optPBE-vdW run on In3Ga2N5 (I-4m2) finished: volume = 14.4 Å³/atom
MACE-MPA-0 (machine-learned potential) run on TiV2Cr (Immm) finished: formation energy = -0.01 eV/atom
SevenNet-l3i5 (machine-learned potential) run on Zr2Ru3Ni (R-3m) finished: elastic constant C44 = 27.72 GPa, Poisson's ratio (Hill average) = 0.427, longitudinal speed of sound in a polycrystal = 4.922 km/s, transverse speed of sound in a polycrystal = 1.755 km/s, elastic Debye temperature = 235.5 K
r²SCAN-L run on Co5Al6 (Immm), +1.6% uniaxial strain along [100] finished: density of states within about 0.4 eV of the Fermi level = 0.437 states/eV per atom
MEAM (force field) run on CoNi4 (I4/m) finished: bulk modulus = 194 GPa
PBEsol+D3(BJ) run on In5As3S3 (Pmm2) (remark: doubtful: the gap is so narrow that the bands may be inverted) finished: electron effective mass = 0.06 m_e
DFT-PBEsol run on cubic perovskite barium zirconium oxide finished: calculated smallest direct gap = 3.357 eV [experimental value: smallest direct gap = 5.3 eV (cubic perovskite, Gamma-Gamma)]
DFT-HSE06 run on Cu2MnGeS4 (I-42m) finished: formation energy = -0.63 eV/atom
r²SCAN+rVV10 run on RaPtCl6 (R-3m) finished: formation energy = -1.54 eV/atom
HSE12+SOC run on CaSnS3 (Cmcm) finished: calculated band gap = 1.73 eV [experimental value: CaSnS3 (orthorhombic, Pnma): band gap = 1.72 eV (film)]
DFT-HSE06 run on W3Ta2MoAl2 (Pm) finished: calculated band gap = 0.00 eV
HSE06+D3 run on Hf4SnS7Se3 (P3m1), +2.4% uniaxial strain along [11-20] finished: volume = 24.1 Å³/atom
AM05 run on Rh2NiSe6 (C2/m) finished: density of states within about 0.2 eV of the Fermi level = 0.419 states/eV per atom
GW (G0W0@HSE06) run on Sn2SeTe (Pmn2_1), +2.4% uniaxial strain along [100] finished: calculated band gap = 0.86 eV
DFT-PBEsol run on ZrCrW (P-4m2) finished: volume = 16.5 Å³/atom
BLYP run on Te (tellurium) (P3_121), +2.4% uniaxial strain along [0001], other dimensions held finished: calculated band gap = 0.35 eV [experimental value: unstrained Te (P3121): band gap = 0.33 eV (0 K)]